Pb4SnSe5 (R-3m), (11-20) slab, 4.3 Å thick layer / BLYP (remark: doubtful: it includes the strain energy of another functional's geometry) / surface energy: 0.03 J/m²
L11 PtPd, neutral antisite palladium on the platinum sublattice (Pd_Pt), Pd-rich environment, 32 atoms per supercell / LDA (remark: doubtful: it includes the strain energy of another functional's geometry) / defect formation energy: 0.02 eV
β-Y2Si2O7 (C2/m), Ga substituting for Si, 25% Ga / HSE / computed widest gap near the Fermi level: 4.963 eV / computed gap between filled and empty levels: 1.115 eV / net spin moment of the cell: 1 μB / largest spin moment on one atom: 0.630 μB
InGaAlAs3 (P3m1), (11-20) surface, 6.2 Å film / revPBE / ionization potential: 4.94 eV
BiSbSeTe2 (R3m), sheet, 1 layer / r²SCAN+rVV10 / mean electron mass: 0.14 electron masses
Ti2CN (P-3m1), (10-10) surface, 5.2 Å film / GGA-PBE / mean distance to the nearest neighbour: 2.054 Å / distance between the film's outermost nuclei: 3.723 Å / shortest distance between two atoms: 2.027 Å
Ti3Se4 (P63/m), (0001) slab, 5.3 Å thick layer / GGA-PBE / electron affinity: 4.34 eV
cubic SrF2 (Fm-3m), neutral Li interstitial, 24-atom cell / r²SCAN / largest shift of a host atom: 0.155 Å
PdPtSe2S2 (P-1), freestanding sheet, 1L / rev-vdW-DF2 / electron affinity: 4.30 eV
Al2AsSb (P3m1) / PBEsol0 / computed widest gap near the Fermi level: 1.761 eV / computed gap between filled and empty levels: 1.761 eV
Ga3PAsSb (Imm2), (100) surface, 8.1 Å film / HSEsol / electron affinity: 3.86 eV
Fe4Co (R-3m), (0001) slab, 8.2 Å thick layer / GGA-PBE / surface energy: 2.79 J/m²